compound, symmetry, system, theory, remark, result
α-quartz O2Si, -, "Se-on-O substitution, overall spin moment 2 μB when the defect charge is +2, 1 μB when it is +1, metastable arrangement when it is +2", HSE06, one vibration describes it poorly; from an extrapolated curve; such values missed their lab check, "Huang–Rhys factor in charge state +2, starting from the geometry of charge state +1 38"
GaInO4Zn, P2/m, "complex formed by antisite Ga on the Zn sublattice and an O-site vacancy, ordered-cation cell, O site, neighbours 3 In + 1 Zn, d_avg = 2.12 Å, M = 1 μB (q = +2), M = 0 μB (q = +1), metastable at q = +1", r2SCAN, one charge is never the lowest (negative U); the pair isn't bound at some charges; one vibration describes it poorly; such values missed their lab check, "Huang–Rhys factor in charge state +2, starting from the geometry of charge state +1 42; 1D effective phonon energy ħΩ, charge +2, +2/+1 CCD 28 meV; 1D effective phonon energy ħΩ, charge +1, +2/+1 CCD 22 meV"
HfSiO4, I41/amd, "vacancy of O, net spin 0 μB at charge +2 and 1 μB at charge +1", r2SCAN, one charge is never the lowest (negative U); one vibration describes it poorly; such values missed their lab check, "Huang–Rhys factor in charge state +2, starting from the geometry of charge state +1 35; 1D effective phonon energy ħΩ, charge +2, +2/+1 CCD 67 meV; Huang–Rhys factor in charge state +1, starting from the geometry of charge state +2 47; 1D effective phonon energy ħΩ, charge +1, +2/+1 CCD 43 meV; full width at half maximum of the emission band at 0 K for electron capture at charge +2 0.41 eV"
bixbyite In2O3, -, "In-site vacancy, In site surrounded by 6 O atoms averaging 2.19 Å away, m_tot(q = -1) = 0 μB, m_tot(q = -2) = 1 μB, q = -1 not in its ground-state configuration", HISS, one charge is never the lowest (negative U); a lower electronic state was found; one vibration describes it poorly; from an extrapolated curve; such values missed their lab check, "Huang–Rhys factor in charge state -2, starting from the geometry of charge state -1 95"
4H-SiC, P63mc, "interstitial Rh, net spin 2 μB at charge +1 and 1 μB at charge 0, in a metastable form at charge 0", DD-r²SCAN, the spin is unsure; one vibration describes it poorly; such values missed their lab check, "Huang–Rhys factor in charge state +1, starting from the geometry of charge state 0 30; 1D effective phonon energy ħΩ, charge +1, +1/0 CCD 26 meV; Huang–Rhys factor in charge state 0, starting from the geometry of charge state +1 55; 1D effective phonon energy ħΩ, charge 0, +1/0 CCD 22 meV; PL FWHM (0 K, hole capture, initial charge 0) 0.26 eV"
monoclinic ZrO2, P21/c, "Rh on Zr's site, net spin 1 μB at charge -4 and 0 μB at charge -5, in a metastable form at charge -5", HSE06, one charge is never the lowest (negative U); it has rearranged away from the named sites; a lower electronic state was found; one vibration describes it poorly; such values missed their lab check, "Huang–Rhys factor in charge state -4, starting from the geometry of charge state -5 71; 1D effective phonon energy ħΩ, charge -4, -4/-5 CCD 16 meV; Huang–Rhys factor in charge state -5, starting from the geometry of charge state -4 76; 1D effective phonon energy ħΩ, charge -5, -4/-5 CCD 20 meV"
monoclinic HfO2, P21/c, "Na on Hf's site, net spin 1 μB at charge 0 and 0 μB at charge -1, in a metastable form at charge -1", r2SCAN, one vibration describes it poorly; from an extrapolated curve; such values missed their lab check, "Huang–Rhys factor in charge state 0, starting from the geometry of charge state -1 43"
diamond cubic Si, Fd-3m, "complex formed by substitutional Au and H at an interstitial site, total magnetization (μB): 2 for q = 0, 1 for q = -1", r2SCAN, the spin is unsure; one vibration describes it poorly; such values missed their lab check, "Huang–Rhys factor in charge state 0, starting from the geometry of charge state -1 6.3; 1D effective phonon energy ħΩ, charge 0, 0/-1 CCD 22 meV; Huang–Rhys factor in charge state -1, starting from the geometry of charge state 0 8.4; 1D effective phonon energy ħΩ, charge -1, 0/-1 CCD 15 meV; full width at half maximum of the emission band at 0 K for electron capture at charge 0 0.05 eV; PL FWHM (0 K, hole capture, initial charge -1) 0.05 eV"
beta-Ga2O3, -, "Te-on-O substitution, at the O site with 3 Ga neighbors (average distance 1.91 Å), spin moment 0 μB in the +4 charge state and 1 μB in the +3 charge state", r2SCAN, the same atoms are lower as another defect; a lower electronic state was found; one charge is never the lowest (negative U); one vibration describes it poorly; such values missed their lab check, "Huang–Rhys factor in charge state +4, starting from the geometry of charge state +3 33; 1D effective phonon energy ħΩ, charge +4, +4/+3 CCD 44 meV; 1D effective phonon energy ħΩ, charge +3, +4/+3 CCD 34 meV"
α-Al2O3, R-3c, "Br on O's site, net spin 1 μB at charge +2 and 0 μB at charge +1, in a metastable form at charge +2", HISS, one charge is never the lowest (negative U); one vibration describes it poorly; such values missed their lab check, "Huang–Rhys factor in charge state +2, starting from the geometry of charge state +1 41; 1D effective phonon energy ħΩ, charge +2, +2/+1 CCD 25 meV; Huang–Rhys factor in charge state +1, starting from the geometry of charge state +2 65; 1D effective phonon energy ħΩ, charge +1, +2/+1 CCD 34 meV; full width at half maximum of the emission band at 0 K for electron capture at charge +2 0.60 eV"
beta-N4Si3, P63/m, "Sn-on-Si substitution, total magnetization (μB): 1 for q = -1, 0 for q = -2", HSE06, one charge is never the lowest (negative U); it has rearranged away from the named sites; one vibration describes it poorly; such values missed their lab check, "Huang–Rhys factor in charge state -1, starting from the geometry of charge state -2 48; 1D effective phonon energy ħΩ, charge -1, -1/-2 CCD 23 meV; Huang–Rhys factor in charge state -2, starting from the geometry of charge state -1 150; 1D effective phonon energy ħΩ, charge -2, -1/-2 CCD 17 meV; PL FWHM (0 K, hole capture, initial charge -2) 0.42 eV"
hexagonal GaN, -, "complex formed by a N-site vacancy and H at an interstitial site, total magnetization (μB): 0 for q = +2, 1 for q = +1", DD-r²SCAN, one charge is never the lowest (negative U); one vibration describes it poorly; from an extrapolated curve; such values missed their lab check, "Huang–Rhys factor in charge state +1, starting from the geometry of charge state +2 25"
w-AlN, -, "antisite N on the Al sublattice, total magnetization (μB): 1 for q = -1, 2 for q = -2", r2SCAN, one vibration describes it poorly; such values missed their lab check, "Huang–Rhys factor in charge state -1, starting from the geometry of charge state -2 18; 1D effective phonon energy ħΩ, charge -1, -1/-2 CCD 59 meV; 1D effective phonon energy ħΩ, charge -2, -1/-2 CCD 33 meV"